First-principles data

Q: What does r²SCAN shifted to the HSE06 gap give for Y₂GeNbN₅ (space group No. 36)?
A: The theoretical absorption onset energy minus bandgap is 0.53 eV, the absorption threshold for vertical transitions at α = 10 μm⁻¹ is 2.43 eV, the α_dir(589 nm) is 6.6 per μm and the theoretical maximum power conversion efficiency of a 0.5 μm thick solar cell from direct absorption is 20.1 %.

Task: estimate the r²SCAN+rVV10 result for Ba₂AlBiAs (space group No. 11).
Answer: E_f -1.0 eV/atom

Task: estimate the r²SCAN+rVV10 result for Tl₃CdPu₂S₆ (space group No. 12).
Answer: zz component of the Cd electric-field-gradient tensor in its principal axis system -1.76 ×10²¹ V/m² and η of the EFG at Cd 0.97

Task: estimate the r2SCAN result for RhIrB (space group No. 43).
Answer: Rh 4d orbital occupancy per atom 8.2, DOS-weighted average of E − E_F over occupied Rh 4d states -2.71 eV, Ir 5d orbital occupancy per atom 7.8, DOS-weighted average of E − E_F over occupied Ir 5d states -3.85 eV, B 2p orbital occupancy per atom 2.5 and DOS-weighted average of E − E_F over occupied B 2p states -5.09 eV